First-principles data

formula; system; theory; conduction band minimum below the vacuum level [eV]
scheelite CaWO4 (101); d_slab = 9.5 Å; HISS; 1.08